## silicon substituting for hafnium near the interface of amorphous HfO2 on amorphous InGaZn4O7, 7-coordinated site (all O) in amorphous HfO2, 2.5 Å away from interface 1
HSE results
remark: one site in one model; includes a wider rearrangement of the stack; involves a charge at which the stack's own anions bond to each other; not converged with the cell's size; this method missed its lab check
+2/0 trap level above the valence band edge of amorphous InGaZn4O7: 1.62 eV
separation between the amorphous InGaZn4O7 conduction-band edge and the +2/0 trap level, E_C − E_t: 0.85 eV
+2/0 trap level above the valence band edge of amorphous HfO2: 1.40 eV
separation between the amorphous HfO2 conduction-band edge and the +2/0 trap level, E_C − E_t: 4.16 eV

## N on O's site near the interface of amorphous Al2O3 on amorphous InGaZn4O7, 0.0 Å into the amorphous Al2O3 from interface 1, at a site bonded to 2 Al + 2 Zn
TASK results
remark: one site in one model; a metastable level in HSE06; the glass itself may hold the carrier; includes a wider rearrangement of the stack; the same calculation in HSE06 missed its lab check
+2/-1 trap level above the valence band edge of amorphous InGaZn4O7: 0.63 eV